First-principles data

Crystal & Space group & Case & Theory & Result \\
\hline
NbWSe3S & - & sheet, +1.6% biaxial strain in its plane & GFN1-xTB (tight binding) & density of electronic states g(E) within roughly 0.2 eV on either side of the Fermi level 0.759 states/eV per atom; E_strain 4.238 meV per atom; average in-plane stress σ2D (+ tensile, − compressive) 1.247 N/m \\
trigonal ScVBr₆ & P3̄1m, #162 & - & LDA & net spin moment 0.25 μ_B/atom \\